Calculated properties

r2SCAN gives a neutral native zirconium interstitial in Nb$_{2}$ZrK$_{3}$O$_{9}$ (P$\bar{3}$m1) (30-atom supercell) a maximum change in position of a host atom of 1.542 Å.
r2SCAN gives neutral carbon at an interstitial site in ZnMgCaBa (F$\bar{4}$3m) (32-atom supercell) a maximum change in position of a host atom of 0.267 Å.
r2SCAN gives neutral hydrogen at an interstitial site in PdHfSi (Pnma) (24-atom supercell) a maximum change in position of a host atom of 0.122 Å.
r2SCAN predicts that neutral hydrogen at an interstitial site in Ta$_{2}$ScYO$_{8}$ (P2) (24-atom supercell) has a maximum change in position of a host atom of 0.308 Å.
r2SCAN gives a neutral native titanium interstitial in Ti$_{2}$S$_{3}$ (titanium sesquisulfide) (P$\bar{3}$1c) (40-atom supercell) a maximum change in position of a host atom of 0.060 Å.
r2SCAN predicts that a neutral La interstitial in Mg2La3Pt2AuIn (Amm2) (36-atom cell) has a maximum change in position of a host atom of 2.928 Å.
r2SCAN predicts that neutral nitrogen at an interstitial site in Ag$_{3}$BaSb$_{2}$ (P$\bar{1}$) (24-atom supercell) has a maximum change in position of a host atom of 0.738 Å.
r2SCAN gives a neutral native rubidium interstitial in NaRbTeBr$_{6}$ (P312) (27-atom supercell) a maximum change in position of a host atom of 0.461 Å.
r2SCAN+D3(BJ) gives a neutral native sulfur interstitial in Pt$_{3}$S$_{2}$Se$_{2}$Te$_{2}$ (Cm) (36-atom supercell) a maximum change in position of a host atom of 1.220 Å.
r2SCAN gives neutral boron at an interstitial site in Zn$_{2}$RuZr$_{3}$ (P$\bar{3}$m1) (36-atom supercell) a maximum change in position of a host atom of 0.481 Å.
r2SCAN gives neutral copper on the sulfur site in CuLaBaS$_{2}$Se (Cmcm) (36-atom supercell) a maximum change in position of a host atom of 0.180 Å.
r2SCAN gives a neutral lead monovacancy in SnPbS$_{2}$ (P$\bar{1}$) (32-atom supercell) (remark: doubtful: the cells may differ in a second way, such as a distortion that only some of them made, so their differences needn't come from the stated change) a maximum change in position of a host atom of 0.445 Å.
r2SCAN predicts that neutral lithium at an interstitial site in NiMg$_{6}$O$_{8}$ (Fm$\bar{3}$m) (60-atom supercell) has a maximum change in position of a host atom of 0.276 Å.
HSE06 gives a neutral native germanium interstitial in AlYGe$_{2}$O$_{7}$ (C2) (33-atom supercell) a maximum change in position of a host atom of 1.365 Å.
r2SCAN predicts that a neutral native zirconium interstitial in WTiZr$_{3}$Si$_{3}$ (P$\bar{6}$c2) (32-atom supercell) (remark: doubtful: a reported test of magnetic order or of stability may not show what is said of it) has a maximum change in position of a host atom of 2.844 Å.
r2SCAN predicts that a neutral native phosphorus interstitial in GaIn$_{5}$P$_{5}$As (Pmm2) (24-atom supercell) has a maximum change in position of a host atom of 0.955 Å.
PBEsol gives neutral hydrogen at an interstitial site in Co$_{7}$P$_{4}$ (P$\bar{6}$m2) (33-atom supercell) a maximum change in position of a host atom of 0.143 Å.
r2SCAN predicts that a neutral native carbon interstitial in Sc$_{2}$MgCSb (P4/mmm) (30-atom supercell) has a maximum change in position of a host atom of 0.188 Å.
r2SCAN gives a neutral native bismuth interstitial in Bi$_{2}$Ca$_{2}$RbCs (P4mm) (24-atom supercell) a maximum change in position of a host atom of 1.465 Å.
r2SCAN gives a neutral native scandium interstitial in Sc$_{2}$S$_{3}$ (scandium sesquisulfide) (R$\bar{3}$) (30-atom supercell) a maximum change in position of a host atom of 0.243 Å.
r2SCAN predicts that a neutral O vacancy in Ba2YbReO6 (Fm-3m) (40-atom cell) has a maximum change in position of a host atom of 0.089 Å.
r2SCAN gives a neutral nitrogen monovacancy in ZnCa$_{2}$NSb (P4/mmm) (30-atom supercell) a maximum change in position of a host atom of 0.122 Å.
PBEsol gives neutral carbon at an interstitial site in Ni$_{2}$PdMn (P4/mmm) (32-atom supercell) a maximum change in position of a host atom of 0.125 Å.
r2SCAN+D3(BJ) predicts that a neutral native antimony interstitial in Ti$_{2}$SbTe$_{2}$ (R$\bar{3}$m) (35-atom supercell) has a maximum change in position of a host atom of 0.205 Å.
r2SCAN predicts that neutral hydrogen at an interstitial site in Cu$_{6}$CaO$_{8}$ (Fm$\bar{3}$m) (30-atom supercell) has a maximum change in position of a host atom of 0.150 Å.
r2SCAN gives a neutral native silicon interstitial in Al$_{3}$Ca$_{2}$Si$_{4}$ (P2$_{1}$) (36-atom supercell) a maximum change in position of a host atom of 0.668 Å.
r2SCAN gives neutral germanium on the palladium site in NiPdGe (P4/nmm) (24-atom supercell) a maximum change in position of a host atom of 0.293 Å.
r2SCAN predicts that a neutral native magnesium interstitial in Zn$_{2}$MgS$_{3}$ (P6$_{3}$mc) (36-atom supercell) has a maximum change in position of a host atom of 1.556 Å.
r2SCAN predicts that a neutral Na-on-Cd antisite in Na6CdGe2 (C2/m) (36-atom cell) has a maximum change in position of a host atom of 0.243 Å.
PBEsol predicts that a neutral As interstitial in In2Al3PAs4 (P1) (30-atom cell) has a maximum change in position of a host atom of 1.247 Å.
r2SCAN predicts that a neutral native oxygen interstitial in NiLaO$_{6}$At (P312) (27-atom supercell) has a maximum change in position of a host atom of 0.347 Å.
r2SCAN gives a neutral Be interstitial in BeZnSe2 (P-4m2) (32-atom cell) a maximum change in position of a host atom of 2.192 Å.